First-principles data

Task: estimate the HSE result for the V_{O}-Nb_{Hf} associate in baddeleyite-type hafnia (charge -3, spin 1, on the O site with 3 Hf at a mean 2.08 Å, about C1 symmetry, nucleus: Hf with 7 O at 2.04 to 2.26 Å, 3.85 Å from the atom with the most spin) (remark: hardly checked against measurements for such a metal; the ground state is unsure; the isotropic part lacks core polarization).
Answer: isotropic hyperfine coupling constant of ¹⁷⁷Hf 4.74 MHz and dipolar ¹⁷⁷Hf hyperfine coupling constant T (A∥ = a_iso + 2T) 0.21 MHz

Q: What does DD-PBE0 on HSE06 geometries give for Ga on Hf's site next to Y on Zr's site in HfZrO4 [Pc] (polar orthorhombic phase, Hf and Zr in alternate (001) planes, charge -1, spin 1/2, about C1 symmetry, nucleus: Hf with 7 O at 2.03 to 2.28 Å, 4.58 Å from the atom with the most spin) (remark: this charge is never the stable one; the isotropic part lacks core polarization)?
A: The isotropic hyperfine coupling constant of ¹⁷⁷Hf is 4.08 MHz and the dipolar ¹⁷⁷Hf hyperfine coupling constant T (A∥ = a_iso + 2T) is 1.15 MHz.